DFT results

Ti₂FePtSb₂ in I-42d, no. 122, CB electrons / HSE06 + spin-orbit coupling / highest power factor over relaxation time (300 K) 19 ×10¹⁰ W/(m K² s) / highest power factor over relaxation time (600 K) 39 ×10¹⁰ W/(m K² s) / highest power factor over relaxation time (900 K) 47 ×10¹⁰ W/(m K² s)
Y2IrZn16 in R3m, 193Ir Mössbauer spectrum / r2SCAN meta-GGA / quadrupole splitting (Ir) -0.33 mm/s / field gradient Vzz (Ir) -2.15 ×10²¹ V/m² / field gradient's asymmetry (Ir) 0.00
Y₄ZnPTe₂ in P2/m, no. 10 / r2SCAN+rVV10 / plasma frequency 2.02 eV / rms Fermi velocity 2.98 ×10⁵ m/s / resistivity times mean free path 39.6 ×10⁻¹⁶ Ω m² / lowest plasma frequency 1.91 eV / highest plasma frequency 2.12 eV / resistivity times mean free path along best axis 37.1 ×10⁻¹⁶ Ω m²
sulphotsumoite (Bi₃Te₂S) / HSE06 + spin-orbit coupling / undoped conductivity over relaxation time (c, 300 K) 0.35 ×10¹⁸ per Ω m s / undoped conductivity over relaxation time (c, 600 K) 0.80 ×10¹⁸ per Ω m s / undoped conductivity over relaxation time (c, 900 K) 1.3 ×10¹⁸ per Ω m s
SrZn₂WN₄ in I-42m, no. 121 / r2SCAN meta-GGA / rms displacement at 298 K (N, c) 0.098 Å / rms displacement at 298 K (N, perpendicular to c) 0.080 Å
Al(001) on top of Al₂O₃(100) (β-gallia type) / r2SCAN+rVV10 / spacing 3.31 Å
NdTeCl in P4/nmm, no. 129, holes / HSE06 hybrid DFT / Seebeck coefficient at 600 K (doping 1e+21 per cm³) 59 μV/K
MnFe₂Zn in P4/mmm, no. 123 / r2SCAN + spin-orbit coupling / orbital moments (spins along c, Mn) 0.000 μB / orbital moments (spins along c, Fe) 0.047 μB / orbital moments (spins along c, Zn) -0.002 μB / orbital moments (spins along a, Mn) 0.005 μB / orbital moments (spins along a, Fe) 0.054 μB / orbital moments (spins along a, Zn) -0.003 μB